Computed values

formula  space group  case  method  remark  result
FeB-type HfSi  #62  -  LAK  -  electronic density of states near the Fermi level (within about 0.4 eV) 0.239 states/eV per atom
ZrTi2N3  C2/m  -  GGA-PBE  -  electronic density of states near the Fermi level (within about 0.4 eV) 0.433 states/eV per atom
fluorite-type LuH2  Fm-3m  neutral H vacancy, 24-atom cell  TPSS  -  electronic density of states near the Fermi level (within about 0.4 eV) 0.233 states/eV per atom
trigonal TaMo$_2$CrN$_4$  #156  -  AM05  doubtful: a missing or small moment may come from starting with too little spin, or none  electronic density of states near the Fermi level (within about 0.4 eV) 0.423 states/eV per atom
rocksalt ZrN  #225  -  GGA-PBEsol  -  electronic density of states near the Fermi level (within about 0.4 eV) 0.304 states/eV per atom
CuPt-ordered GaAs$_{0.5}$Sb$_{0.5}$  -  point defect Al$_\text{Ga}$ (next to 3 As and 1 Sb), 1 out of 14  GGA-PBEsol  -  electronic density of states near the Fermi level (within about 0.4 eV) 0.039 states/eV per atom
Mn3AlC  Pm-3m  B substituting for C, 12.5% B  GGA-PBEsol  -  electronic density of states near the Fermi level (within about 0.4 eV) 0.863 states/eV per atom; spin polarization near E$_F$ -27.48 %; net spin magnetic moment per cell 31.84 μ_B; largest single-site spin moment (m$_{max}$) 1.196 μ_B
orthorhombic HfNbC$_2$  #47  biaxial ε$_∥$ = +0.8% in (100) ∥ {110}_cubic  r²SCAN  -  electronic density of states near the Fermi level (within about 0.4 eV) 0.263 states/eV per atom